Calculated properties

Within PBEsol ΔSCF on r2SCAN+rVV10 geometries, a surface Si atom (bonded to 3 Si, and to N of the adsorbate; 0.3 Å below the adsorbate-free surface's top heavy atom) beside the adsorbed product of the step HfCp(NMe2)3 → Hf(C5H5)(NMe2)2* + NMe2* on unpassivated silicon (100) in the p(2×2) tilted-dimer structure (adsorption density 0.85 nm⁻²) (remark: its lab check passed, but had no case like this; the product may have lower forms) is found to have a binding energy E_b of the silicon 2p3/2 level with respect to the vacuum level of the surface without adsorbates (calibrated to one measured line) of 104.97 eV and a ΔE_B(Si 2p3/2) relative to the substrate line of 0.63 eV.